[BEEF-vdW] YGa4ScN6 (C2/m): mean electron mass = 0.15 electron masses
[r2SCAN] SrScCuTe3 (P21/m): mean electron mass = 0.55 electron masses
[r2SCAN] Ti3MnO8 (Cm) (remark: doubtful): mean electron mass = 0.77 electron masses
[r2SCAN+D3(BJ)] K4InBr5 (I4/m): mean electron mass = 0.54 electron masses
[HISS] W2S3Te (P2/m): mean electron mass = 0.51 electron masses
[PBEsol] CsRbHg3Sn2S8 (P1): mean electron mass = 0.29 electron masses
[LDA] YAgS2 (P3m1): mean electron mass = 0.27 electron masses
[r2SCAN-L] Pb4SSe3 (C2/m) (remark: doubtful): mean electron mass = 0.16 electron masses
[r2SCAN+rVV10] Mo2STe3 (Pmn21), 2D sheet, 1 monolayer: mean electron mass = 0.61 electron masses
[r2SCAN+D3(BJ)] SbSeO (C2): mean electron mass = 0.49 electron masses
[r2SCAN] Pb2SnS2Te (P-3m1) (remark: doubtful): mean electron mass = 0.14 electron masses
[SOGGA] HfZrSiGeO8 (I-4m2) (remark: doubtful): mean electron mass = 0.73 electron masses
[BEEF-vdW] CuGaSTe (Cc): mean electron mass = 0.10 electron masses
[PBEsol] Mg6ZnHgSe6Te2 (Cm): mean electron mass = 0.15 electron masses
[r2SCAN] InSeO3F (P21/m): mean electron mass = 0.58 electron masses
[TASK] Ra2SrCd6As6 (P-31m): mean electron mass = 0.15 electron masses
[rSCAN] Zn2SnSiP4 (C2): mean electron mass = 0.42 electron masses
[r2SCAN] BaAgI3 (C2/m): mean electron mass = 0.35 electron masses
[WC] K4Li2AlGaP4 (I222): mean electron mass = 0.65 electron masses
[r2SCAN] Sr2TeSe5 (Cmm2): mean electron mass = 0.62 electron masses
[r2SCAN+D3(BJ)] Na2ZrCl6 (R-3) (remark: doubtful): mean electron mass = 3.49 electron masses
[r2SCAN] Li6TaBiO8 (Fmm2): mean electron mass = 1.08 electron masses
[PBEsol] BaCrO4 (I41/amd): mean electron mass = 1.29 electron masses
[HSE06+D3] ScBi2SbSe6 (Cm), 2D sheet, 1 monolayer: mean electron mass = 0.21 electron masses